Simulation summary

crystal, case, method, remark, result
N2* → 2 N* on Co(0001), -, harmonic transition-state theory on rev-vdW-DF2, this method missed its lab check on barriers, "log10(k_1/s⁻¹), forward step, T = 200 °C -4.6; log10(k_1/s⁻¹), forward step, T = 300 °C -1.7; log10(k_1/s⁻¹), forward step, T = 400 °C 0.3; lg(k_rev/s⁻¹) at 300 °C, site-normalised, unit coverages -5.5; log10 γ at 300 °C, γ = reaction probability per gas-surface collision -12.3"
the reaction NH3* + F* → NH2* + HF* on Ru(0001) precovered with 5.9 N per nm², 1.02 nm² cell, harmonic transition-state theory on optB88-vdW//rev-vdW-DF2, the same calculation in rev-vdW-DF2 missed its lab check on clean surfaces' barriers, "common logarithm of the rate constant of the forward reaction in s⁻¹ per site, at 200 °C and unit coverages -0.1; common logarithm of the rate constant of the forward reaction in s⁻¹ per site, at 300 °C and unit coverages 2.2; common logarithm of the rate constant of the forward reaction in s⁻¹ per site, at 400 °C and unit coverages 3.8; lg(k_rev/s⁻¹) at 300 °C, site-normalised, unit coverages 8.5"
surface step Nb(CH3O)* + H* → Nb* + CH3OH* over Si-terminated NbSi2(10-12), -, harmonic transition-state theory on RPBE//rev-vdW-DF2, a much lower path may exist, "common logarithm of the rate constant of the forward reaction in s⁻¹ per site, at 200 °C and unit coverages -15.3; common logarithm of the rate constant of the forward reaction in s⁻¹ per site, at 300 °C and unit coverages -10.5; common logarithm of the rate constant of the forward reaction in s⁻¹ per site, at 400 °C and unit coverages -7.1"
the reaction COOH* → CO2* + H* on Si-terminated CoSi2(111), -, harmonic transition-state theory on rev-vdW-DF2, this method missed its lab check on barriers, "log10(k_1/s⁻¹), forward step, T = 200 °C 3.9; log10(k_1/s⁻¹), forward step, T = 300 °C 5.6; log10(k_1/s⁻¹), forward step, T = 400 °C 6.7; lg(k_rev/s⁻¹) at 300 °C, site-normalised, unit coverages 1.8"
Al-terminated Al3Ti(110): AlH2(N(CH3)3)* -> AlH(N(CH3)3)* + H*, -, harmonic transition-state theory on rev-vdW-DF2, this method missed its lab check on barriers, "log10(k_1/s⁻¹), forward step, T = 200 °C 9.3; log10(k_1/s⁻¹), forward step, T = 300 °C 10.0; log10(k_1/s⁻¹), forward step, T = 400 °C 10.5; lg(k_rev/s⁻¹) at 300 °C, site-normalised, unit coverages 11.2"
the reaction SiFI2* → SiI2* + F* on Si-terminated C49-TiSi2(021) (axes a < c < b), -, harmonic transition-state theory on RPBE//rev-vdW-DF2, "the surface itself rearranges; only an estimate, as no saddle converged", "log10(k_1/s⁻¹), forward step, T = 200 °C 3.5; log10(k_1/s⁻¹), forward step, T = 300 °C 5.1; log10(k_1/s⁻¹), forward step, T = 400 °C 6.3"
the reaction COOH* → CO* + OH* on Mo(111), -, harmonic transition-state theory on optB88-vdW//rev-vdW-DF2, the same calculation in rev-vdW-DF2 missed its lab check on barriers, "log10(k_1/s⁻¹), forward step, T = 200 °C 11.9; log10(k_1/s⁻¹), forward step, T = 300 °C 12.1; log10(k_1/s⁻¹), forward step, T = 400 °C 12.3; lg(k_rev/s⁻¹) at 300 °C, site-normalised, unit coverages 2.4"
reaction ring-C6* → chain-C6* on Al/Rh-terminated RhAl(110), "chain-C6: a chain of bare carbon atoms, ring-C6: a ring of bare carbon atoms", harmonic transition-state theory on optB88-vdW//rev-vdW-DF2, the same calculation in rev-vdW-DF2 missed its lab check on barriers, "log10(k_1/s⁻¹), forward step, T = 200 °C 8.4; log10(k_1/s⁻¹), forward step, T = 300 °C 9.3; log10(k_1/s⁻¹), forward step, T = 400 °C 10.0; common logarithm of the rate constant of the back reaction in s⁻¹ at 300 °C -6.0"
elementary step CH3N(C)CH2CH(CH3)O* + O* → CH3N(C)CH2CH(CH2)O* + OH* on Ni(111), -, harmonic transition-state theory on optB88-vdW//rev-vdW-DF2, the same calculation in rev-vdW-DF2 missed its lab check on barriers, "common logarithm of the rate constant of the forward reaction in s⁻¹ per site, at 200 °C and unit coverages -6.5; common logarithm of the rate constant of the forward reaction in s⁻¹ per site, at 300 °C and unit coverages -3.1; common logarithm of the rate constant of the forward reaction in s⁻¹ per site, at 400 °C and unit coverages -0.7; lg(k_rev/s⁻¹) at 300 °C, site-normalised, unit coverages 3.7"
Ir(CH3NC(CH3)NCH2)(CO)2* → Ir(CO)2* + CH3NC(CH3)NCH2* on Ir(111), -, harmonic transition-state theory on optB88-vdW//rev-vdW-DF2, the same calculation in rev-vdW-DF2 missed its lab check on barriers, "log10(k_1/s⁻¹), forward step, T = 200 °C 9.4; log10(k_1/s⁻¹), forward step, T = 300 °C 10.0; log10(k_1/s⁻¹), forward step, T = 400 °C 10.3; lg(k_rev/s⁻¹) at 300 °C, site-normalised, unit coverages 6.8"
the reaction SiH3SiHSiH3* → SiH3SiH* + SiH3* on Ni-terminated δ-Ni2Si(100) (axes b < a < c), -, harmonic transition-state theory on rev-vdW-DF2, "this method missed its lab check on barriers; a bond is so stretched that an adsorbate may be little more than its pieces; the barrier may be too low, as DFT didn't follow the whole path; only an estimate, as no saddle converged", "log10(k_1/s⁻¹), forward step, T = 200 °C 7.2; log10(k_1/s⁻¹), forward step, T = 300 °C 8.2; log10(k_1/s⁻¹), forward step, T = 400 °C 8.9"
formation of Cp_ads and H_ads from CpH_ads on the Al/Ni-terminated NiAl(110) slab, -, harmonic transition-state theory on optB88-vdW//rev-vdW-DF2, the same calculation in rev-vdW-DF2 missed its lab check on barriers, "log10(k_1/s⁻¹), forward step, T = 200 °C 10.4; log10(k_1/s⁻¹), forward step, T = 300 °C 11.1; log10(k_1/s⁻¹), forward step, T = 400 °C 11.7; lg(k_rev/s⁻¹) at 300 °C, site-normalised, unit coverages 7.7; log10 γ at 300 °C, γ = reaction probability per gas-surface collision -2.4"
the reaction W(CH3)* + O* → W(CH2)* + OH* on W(110), -, harmonic transition-state theory on RPBE//rev-vdW-DF2, -, "common logarithm of the rate constant of the forward reaction in s⁻¹ per site, at 200 °C and unit coverages -5.3; common logarithm of the rate constant of the forward reaction in s⁻¹ per site, at 300 °C and unit coverages -2.4; common logarithm of the rate constant of the forward reaction in s⁻¹ per site, at 400 °C and unit coverages -0.3; lg(k_rev/s⁻¹) at 300 °C, site-normalised, unit coverages 10.3"
elementary step WOF* + * → WF* + O* on tetragonal WSi2(112) with Si termination, -, harmonic transition-state theory on optB88-vdW//rev-vdW-DF2, the same calculation in rev-vdW-DF2 missed its lab check on barriers, "log10(k_1/s⁻¹), forward step, T = 200 °C 0.3; log10(k_1/s⁻¹), forward step, T = 300 °C 2.5; log10(k_1/s⁻¹), forward step, T = 400 °C 4.1"
reaction MoOCl4* + Si* → MoOCl3* + SiCl* on Si-terminated hexagonal MoSi2(10-11), -, harmonic transition-state theory on r2SCAN+rVV10//rev-vdW-DF2, the same calculation in rev-vdW-DF2 missed its lab check on barriers, "common logarithm of the rate constant of the forward reaction in s⁻¹ per site, at 200 °C and unit coverages 2.4; common logarithm of the rate constant of the forward reaction in s⁻¹ per site, at 300 °C and unit coverages 4.4; common logarithm of the rate constant of the forward reaction in s⁻¹ per site, at 400 °C and unit coverages 5.7; lg(k_rev/s⁻¹) at 300 °C, site-normalised, unit coverages 0.4"
reaction Rh(acac)(CO)2* + H* → Rh(CO)2* + Hacac* on Rh(211), "Hacac: acetylacetone (enol), acac: acetylacetonate", harmonic transition-state theory on rev-vdW-DF2, this method missed its lab check on barriers, "common logarithm of the rate constant of the forward reaction in s⁻¹ per site, at 200 °C and unit coverages 4.8; common logarithm of the rate constant of the forward reaction in s⁻¹ per site, at 300 °C and unit coverages 6.3; common logarithm of the rate constant of the forward reaction in s⁻¹ per site, at 400 °C and unit coverages 7.3; lg(k_rev/s⁻¹) at 300 °C, site-normalised, unit coverages 7.7"